{"formula": "Bi3RbTeTi3", "sg": "R-3m, No. 166", "xc": "DFT-r2SCAN", "spin polarisation of the current, negative for the minority spin [%]": 0.0, "lowest plasma frequency of any direction [eV]": 0.25, "highest plasma frequency of any direction [eV]": 2.92, "resistivity times mean free path [10⁻¹⁶ Ω m²]": 35.6, "resistivity times mean free path, along the best axis [10⁻¹⁶ Ω m²]": 23.9, "root-mean-square Fermi velocity [10⁵ m/s]": 3.78}
{"formula": "BaSe4Zr2", "sg": "P21/m, No. 11", "xc": "r²SCAN+rVV10", "spin polarisation of the current, negative for the minority spin [%]": 0.0, "root-mean-square Fermi velocity [10⁵ m/s]": 3.88, "lowest plasma frequency of any direction [eV]": 1.03, "resistivity times mean free path [10⁻¹⁶ Ω m²]": 28.9, "resistivity times mean free path, along the best axis [10⁻¹⁶ Ω m²]": 19.1, "resistivity times mean free path, along the worst axis [10⁻¹⁶ Ω m²]": 123.7}
{"formula": "ScW2C", "sg": "I4/mmm", "xc": "DFT-r2SCAN", "spin polarisation of the current, negative for the minority spin [%]": 0.0}
{"formula": "D023-Ga3Zr", "sg": "I4/mmm, No. 139", "xc": "DFT-r2SCAN", "spin polarisation of the current, negative for the minority spin [%]": 0.0, "lowest plasma frequency of any direction [eV]": 3.68, "highest plasma frequency of any direction [eV]": 5.43, "resistivity times mean free path [10⁻¹⁶ Ω m²]": 18.8, "resistivity times mean free path, along the best axis [10⁻¹⁶ Ω m²]": 15.6, "resistivity times mean free path, along the worst axis [10⁻¹⁶ Ω m²]": 31.6}